First-principles data

When N on O's site in a stack of amorphous Al2O3 between Mo(110) electrodes (4.9 Å from the electrode's outer plane at interface 1, in the amorphous Al2O3, at a site bonded to 3 Al, 8.9×10¹³ per cm²) is calculated with HSE06 (remark: one site in one model; includes a wider rearrangement of the stack; not checked against measurements), the defect formation energy for electrons exchanged with the electrode Fermi level, with respect to N$_{2}$ and O$_{2}$ molecules is 3.92 eV.
We ran transition-state theory on PBEsol with r2SCAN+rVV10's prefactor on a single Mo atom adsorbed on Pt(100) (remark: the same calculation in r2SCAN+rVV10 missed its lab check on barriers; the adatom is metastable, as it's lower once it enters or rearranges the surface; the prefactor is assumed, and may be tenfold off; only a scale, as the barrier is under 3 kT) and found that its surface exchange rate per path for the adatom at 250 °C is 6e+11 s⁻¹ and its surface exchange rate per path for the adatom at 400 °C is 9.8e+11 s⁻¹.
When Zn on Ga's site next to Zn on Ga's site in InGaZnO4 (P2/m) (Ga and Zn ordered in rows, charge 0, spin 1, about C2h symmetry, nucleus: Zn with 5 O at 1.96 to 2.20 Å, 2.04 Å from the atom with the most spin, mean of 4 alike) is calculated with r2SCAN on HSE06 geometries, the eQV_zz/h (⁶⁷Zn) is 12.3 MHz and the net unpaired spin inside the atomic Voronoi polyhedron is 0.009 electrons.
We ran LDA on polar orthorhombic (Pca21) Hf0.5Zr0.5O2 with B on 12.5% of the cation sites and compensating vacancies on 3.12% of the O sites (stress-free, one quasi-random Hf14Zr14B4O62 cell, single domain, axis 1 the long one and 3 along the polarization as counted from fluorite) (remark: not checked against measurements) and found that its second-order elastic constant C44 is 63 GPa, its second-order elastic constant C55 is 67 GPa and its second-order elastic constant C66 is 72 GPa.
When gaseous GaMe3(PMe3) (name: trimethyl(trimethylphosphine)gallium) is calculated with ωB97M-V//ωB97X-D3(BJ) (remark: not checked against measurements), the IE_v is 8.60 eV and the AIE is 7.49 eV.
When the Al-Zr compound Al$_{3}$Zr (I4/mmm, No. 139) (tetragonal D0_23, Zr excess of 0.2 at.%) is calculated with r2SCAN + dilute-defect thermodynamics (remark: this method missed its lab check on diffusion in compounds; may not be converged with the cell's size), the apparent c-axis diffusion activation energy at 300 °C, Zr antisite–vacancy complex mechanism, formation plus migration is 3.44 eV.
We ran HSE06 on a substitutional yttrium impurity at the silicon site in α-quartz SiO$_{2}$ (charge 0, spin 1/2, about C1 symmetry, nucleus: O with 1 Si at 1.58 Å and 1 Y at 2.07 Å, 2.83 Å from the atom with the most spin) and found that its a$_{iso}$(¹⁷O) is -9.13 MHz, its anisotropic part b of the ¹⁷O hyperfine interaction (A∥ = a$_{iso}$ + 2b) is -4.72 MHz, its ¹⁷O quadrupolar coupling constant C$_{Q}$ is -2.49 MHz, its nuclear quadrupole coupling asymmetry η is 0.20, its net unpaired spin inside the atomic Voronoi polyhedron is 0.026 electrons and its N$_{s}$↑ − N$_{s}$↓ in the atom's PAW sphere is 0.001 electrons.
When the reaction O-H* + Ru(tmm)(CO)3 → O-Ru(CO)3(tmm·H)* (Ru(tmm)(CO)3 = tricarbonyl(trimethylenemethane)ruthenium) at a full inhibitor layer of ethanol (bound by EtOH + OH* → C2H5O* + H2O; 5.9 per nm²), less one molecule per cell, on amorphous HfO$_{2}$ with 6.7 OH/nm² (1.19 nm² supercell) is calculated with optB88-vdW//r2SCAN+rVV10 (remark: not checked against measurements; from a constrained structure, not a true saddle; one patch of a glass that a learned potential made), the ΔE$_{TS}$ (vs. separated reactants) is 1.54 eV, the activation barrier from the adsorbed state is 2.35 eV and the TS energy on the inhibited surface relative to that on the uninhibited surface, each at its best site is 1.28 eV.
We ran rev-vdW-DF2//r2SCAN+rVV10 on SiMe3(OH) adsorbed on bare Si(100), with buckled dimers (p(2×2)) (coverage 0.85 per nm², reacted: split into SiC3H9 (on Si) and OH (on Si), 1 Si-O bond opened) (remark: the same calculation in r2SCAN+rVV10 missed its lab check; other products may be lower) and found that its reactive adsorption energy relative to the gas-phase molecule (negative = exothermic) is -2.09 eV.
When the etch step *Al + *OH + HF(g) + NH3(g) → *Al-F + H2O(g) + NH3(g) (HF turning OH into H2O, with NH3 as the proton's relay) on surface-hydroxylated α-Al$_{2}$O$_{3}$(0001) with 15.3 OH_br per nm² (1.37 nm² surface cell) is calculated with ωB97M-V//r2SCAN+rVV10 (remark: not checked against measurements; a better way to the gas may need less; a lower path may exist; a surface atom is also pulled from its site), the maximum energy climb along the path through desorption, from any state to a later one is 2.89 eV.
We ran BEEF-vdW on rescaled rev-vdW-DF2 geometries on Ru(0001) with one top-layer Ru atom replaced by Zr (remark: the same calculation in rev-vdW-DF2 missed its lab check on pure metals) and found that its Zr_Ru defect formation energy with chemical potentials from solid Zr and solid Ru is -1.48 eV and its energy of segregation from the corresponding site 4.2 Å deep to this site (negative if favorable) is -1.15 eV.
When 3-atom In cluster on the Co(0001) surface (most stable flat-lying geometry) is calculated with RPBE, the minimum In-In interatomic distance in the cluster is 3.23 Å, the closest contact with a surface Co atom is 2.71 Å, the Bader charge transfer from the cluster to the support (positive when the cluster loses electrons) is 0.77 e, the net spin magnetization of the cluster by Hirshfeld partitioning is 0.3 μB and the binding energy of the cluster to the surface, relative to the free cluster in the same frozen geometry (positive if bound) is 4.97 eV.
We ran r2SCAN on (10$\bar{1}$1)[1$\bar{2}$10] symmetric tilt grain boundary in hcp Os (remark: this method missed its lab check) and found that its γ$_{GB}$ is 0.770 J/m^2 and its V$_{exc}$/A is 0.06 Å.
We ran HSE06 on an O vacancy near the interface of amorphous Al2O3 on amorphous InGaZnO4 (1.2 Å into the amorphous Al2O3 from interface 1, at a site bonded to 2 Al + 1 Ga, Fermi level at the VBM of amorphous InGaZnO4, against O2 molecules) (remark: one site in one model; includes a wider rearrangement of the stack; not converged with the cell's size; a lower structure may be missing; not checked against measurements) and found that its formation energy (q = +2) is -1.71 eV.
When a substitutional platinum impurity at the aluminum site in wurtzite AlN (charge -3, atom: N with 3 Al at 1.78 to 1.82 Å and 1 Pt at 2.10 Å, 2.1 Å from the defect) is calculated with r2SCAN ΔSCF (remark: such values missed their lab check), the N 1s core-level binding energy shift from the defect-free crystal is -2.41 eV, the N 1s initial-state CLS vs. defect-free bulk is -2.15 eV and the ΔE$_{B}$(N 1s) due to final-state effects (vs. the pristine host) is -0.26 eV.
We ran r2SCAN + T-matrix and Boltzmann transport on a substitutional zirconium impurity at the gallium site in α-Ga$_{2}$O$_{3}$ (R$\bar{3}$c, No. 167) (charge state +1, free-carrier scattering neglected, defect concentration 1 × 10²⁰ cm⁻³, directionally averaged) (remark: this method missed its lab check on dopants that give free carriers; the defect's scattering is probably a little low) and found that its lattice thermal conductivity κ$_{L}$ at room temperature for a boundary mean free path of 20 nm is 5.61 W/m·K, its lattice thermal conductivity κ$_{L}$ at room temperature for a boundary mean free path of 100 nm is 8.57 W/m·K and its lattice thermal conductivity κ$_{L}$ at room temperature for a boundary mean free path of 1000 nm is 12.6 W/m·K.
We ran HSE06-D3(BJ)//r2SCAN+rVV10 on a neutral Sn atom on Si's site in H-covered Si(110) (1.25 nm² cell) (remark: r2SCAN+rVV10 missed its lab check) and found that its segregation energy from the sixth atomic layer to the top atomic layer (negative if favourable) is 0.09 eV, its segregation energy from the sixth atomic layer to the second atomic layer (negative if favourable) is -0.08 eV, its segregation energy from the sixth atomic layer to the third atomic layer (negative if favourable) is -0.02 eV and its segregation energy from the sixth atomic layer to the fourth atomic layer (negative if favourable) is -0.02 eV.
We ran rev-vdW-DF2 on single palladium adatom on suspended monolayer TaS$_{2}$ (1H polytype) without defects (remark: the same calculation in r2SCAN+rVV10 missed its lab check) and found that its binding strength at the deepest site, measured from the isolated atom (positive if bound) is 3.13 eV, its transition-state energy relative to the isolated atom, for passage through the sheet is 0.07 eV, its energy change on moving one Pd atom from the bulk to its most stable site is 0.89 eV and its energy change on moving one Pd atom from the bulk to the transition state for crossing the sheet is 4.09 eV.
We ran PBEsol on rescaled r2SCAN geometries on an unsupported 0.56-nm-thick nanosheet with (111) faces, made of Pt-Al compound PtAl (P2$_{1}$3, No. 198) (8 atomic layers thick, inequivalent surfaces, Pt termination on top, cleaved 0.87 Å above the next Al plane, current in the [1$\bar{2}$1] direction at 300 K) (remark: not checked against measurements) and found that its ballistic conductance per unit width at E − E$_{F}$ = -0.2 eV is 3.54 G₀/nm, its ballistic conductance per unit width at E − E$_{F}$ = -0.1 eV is 3.82 G₀/nm, its ballistic conductance per unit width at E − E$_{F}$ = +0.1 eV is 2.40 G₀/nm and its ballistic conductance per unit width at E − E$_{F}$ = +0.2 eV is 2.55 G₀/nm.
We ran r2SCAN ΔSCF on r2SCAN+rVV10 geometries on an N atom (bonded to H, C and N, and to Ni of the surface) of intact adsorbed benzotriazole on bare NiSi (010) substrate (Pnma axes, b < a, c) (adsorbed at an areal density of 0.89/nm²) (remark: not checked against measurements; the thin slab distorts; the surface is metastable, as it has a lower form) and found that its core-level N 1s binding-energy shift (relative to N bonded to H, C and N in gaseous benzotriazole, after adding the adsorbate-free surface's work function) is -1.81 eV, its initial-state part of the N 1s shift (relative to N bonded to H, C and N in gaseous benzotriazole, after adding the adsorbate-free surface's work function) is 0.91 eV and its final-state (screening) part of the N 1s shift (relative to N bonded to H, C and N in gaseous benzotriazole, after adding the adsorbate-free surface's work function) is -2.72 eV.
We ran r2SCAN+rVV10//rev-vdW-DF2 on TaH2Cp adsorbed on N-terminated ε-TaN(10-11) (remark: the same calculation in rev-vdW-DF2 missed its lab check) and found that its E$_{form}$ (ref. Ta(s), CH$_{4}$(g), H$_{2}$(g)) is 2.49 eV.
We ran rev-vdW-DF2//r2SCAN+rVV10 on the reaction N-H* + MoO2Cl2 → N-MoO2Cl* + HCl at a full inhibitor layer of benzoic acid (bound by PhCOOH + NH2* → C7H5O2* + NH3; 4.3 per nm²) on amorphous Si3N4 with 4.3 NH2 and 4.3 NH per nm² (1.16 nm² cell) (remark: not checked against measurements; an unconfirmed saddle; its edge-sharing tetrahedra may be unusually reactive; one patch of a glass that a learned potential made; the slab has a lower form) and found that its ΔE$_{TS}$ (vs. separated reactants) is 2.12 eV and its activation barrier from the adsorbed state is 2.46 eV.
We ran r2SCAN + transition-state theory with r2SCAN vibrations on the Al-Ti compound Al$_{2}$Ti (Cmmm, No. 65) (Ti-rich by 0.2 at.%, lattice parameter a smaller than b) (remark: this method missed its lab check on diffusion in compounds; a lower path may exist) and found that its Arrhenius activation energy of the a-axis net-transport diffusion coefficient (not the tracer one) of Al at 300 °C is 2.53 eV, its log10 of the mass-transport (non-tracer) diffusion coefficient of Al along the a axis in cm²/s at 100 °C is -36.6, its log10 of the mass-transport (non-tracer) diffusion coefficient of Al along the a axis in cm²/s at 300 °C is -24.7, its log10 of the mass-transport (non-tracer) diffusion coefficient of Al along the a axis in cm²/s at 400 °C is -21.4, its pre-exponential factor of the net-transport (not tracer) diffusion coefficient of Al along a is 0.004 cm²/s and its activation volume ΔV* of the net-transport diffusion coefficient of Al along a (not the tracer coefficient) is 0.85 atomic volumes.
We ran RPBE//rev-vdW-DF2 on the CHCCH* fragmentation step giving CHC* + CH* on an Ir(111) slab (remark: not checked against measurements) and found that its ΔE of reaction with adsorbates at infinite separation is -0.09 eV.
When Gd,Ga-codoped t-ZrO$_{2}$ (P42/nmc) with 6.25% Gd and 6.25% Ga on the cation sublattice and 3.12% of O sites vacant for charge compensation (zero stress, one Zr$_{28}$Gd$_{2}$Ga$_{2}$O$_{62}$ special quasirandom structure (SQS)) is calculated with r2SCAN+rVV10 (remark: this method missed its lab check), the average clamped static dielectric constant is 31.0, the lowest principal static dielectric constant at constant strain is 27.8, the intermediate principal static dielectric constant at constant strain is 29.2 and the largest principal static dielectric constant at fixed strain is 36.0.
When the gas-phase reaction Mo(cyclo[CH2CHCHCHCHCHCH])(CO)2 + SiF(OH)(OSiH3)2 → MoH(cyclo[CH2CHCHCHCHCHCH])(OSiF(OSiH3)2)(CO)2 (second reactant: a molecular model of a silanol beside a fluoride; surface modeled: silica) is calculated with PBE0-D3(BJ)//ωB97X-D3(BJ) (remark: not checked against measurements; a species has a lower, rearranged form), the enthalpy of reaction at 298 K is -75.5 kJ mol⁻¹.
We ran transition-state theory on optB88-vdW//r2SCAN+rVV10 on MoO2Cl2 adsorbed on a full inhibitor layer of ethanethiol (bound by EtSH → C2H5S* + ½ H2; 5.0 per nm²), less one molecule per cell, on TiN (100), bare (1.78 nm² supercell) (remark: not checked against measurements; its electronic state is in doubt; the inhibitors move aside, over an unknown barrier; with estimated vibrations) and found that its E$_{a}$(molecular desorption, 400 °C) in the Arrhenius rate law is 2.68 eV, its log10 k$_{des}$ (k$_{des}$ in s⁻¹) for desorption of the intact molecule at 250 °C is -6.7, its log10 k$_{des}$ (k$_{des}$ in s⁻¹) for desorption of the intact molecule at 400 °C is -1.0 and its log10 k$_{des}$ (k$_{des}$ in s⁻¹) for desorption of the intact molecule at 550 °C is 2.7.
When a free-standing 1.2 nm thick (110) film of CoAl (Pm-3m) (6 atomic layers, with 8.9 F atoms/nm² adsorbed in an ordered layer on the top face) is calculated with RPBE on rescaled PBEsol geometries (remark: not checked against measurements), the energy of adsorption per fluorine atom from 1/2 F$_{2}$, negative when bound, neglecting zero-point vibrations is -3.41 eV.
We ran harmonic transition-state theory on optB88-vdW//rev-vdW-DF2 on the decomposition of surface-bound MoOBr$_{2}$ to surface-bound MoBr$_{2}$ and oxygen adatom on Mo(110) (remark: the same calculation in rev-vdW-DF2 missed its lab check on barriers; the saddle has no imaginary mode on a rigid slab; the barrier may be too low, as DFT didn't follow the whole path) and found that its log10 k$_{fwd}$ (s⁻¹) at 200 °C is 12.3, its log10 k$_{fwd}$ (s⁻¹) at 300 °C is 12.3, its log10 k$_{fwd}$ (s⁻¹) at 400 °C is 12.2 and its log10 of the reverse rate coefficient in s⁻¹ per surface site at 300 °C, for unit coverages of the reacting species is 5.7.
We ran r2SCAN on migration of the fluorine interstitial in Cu (Fm$\bar{3}$m, No. 225) (highest-energy TS for 3D migration, F neighbors: 4 Cu) and found that its QTAIM atomic charge q(F) is -0.76 e and its QTAIM atomic basin volume of F is 8.3 Å³.
We ran r2SCAN+rVV10 on the reaction Si-O + H2O → Si-OH + H-O of one molecule with one Si-O bond in La$_{2}$Si$_{2}$O$_{7}$ with an amorphous structure (one scissile bond (1.61 Å, chosen for a low TS), attacked Si center bound to 4 O, leaving-group O to 1 Si and 2 La at 115° and 144° to the scissile bond) (remark: not checked against measurements; a learned potential made the glass; other bonds change too; the search is unsure in glasses with a metal) and found that its pre-reactive complex energy relative to the separated reactants (free molecule and empty glass) is -0.48 eV.
We ran RPBE//r2SCAN+rVV10 on the reaction nPrCOOH → C4H7O2* + H* (by C-H scission; nPrCOOH = butanoic acid) on bare W(110) slab (1.13 nm² supercell) (remark: not checked against measurements) and found that its annealed-surface reaction energy, separated reactants to adsorbed products is -0.55 eV.